At the LAK on r2SCAN geometries level, a Zn atom (bonded to 4 O; 2.98 Å from the defect) at interstitial H (charge -1; as H on metal; nearest metals Zn at 1.7 Å, Ga at 1.8 Å, Ga at 2.7 Å, Zn at 2.8 Å and Zn at 3.0 Å) in amorphous Ga-Zn oxide (Ga:Zn = 1:2) (remark: such values missed their lab check; a learned potential made the glass; usually not the lowest form at this charge; includes a lasting rearrangement of the glass) shows a quadrupole coupling C_Q of ⁶⁷Zn of 26.0 MHz.
According to DFT (r2SCAN), a Zn atom (bonded to 4 O; 2.82 Å from the defect) at interstitial H (charge -1; as H on metal; nearest metals Zn at 1.7 Å, Zn at 1.8 Å, Zn at 2.8 Å, Zn at 3.3 Å and Zn at 3.4 Å) in amorphous Ga-Zn oxide (Ga:Zn = 1:5) (remark: such values missed their lab check; a learned potential made the glass; usually not the lowest form at this charge) has a quadrupole coupling C_Q of ⁶⁷Zn of -33.5 MHz and a field-gradient asymmetry η of 0.47.